Computed values

Sn2AuNi3 (space group #194)
functional: r²SCAN
formation enthalpy: -0.14 eV per atom

CoTaSc2 (space group #44)
functional: LDA
formation enthalpy: -0.09 eV per atom

AlIr4Nb2Ti (space group #166)
functional: MS-PBEl
formation enthalpy: -0.60 eV per atom

Ag3Pt (space group #139)
functional: WC
remark: doubtful: it includes the strain energy of another functional's geometry
formation enthalpy: 0.02 eV per atom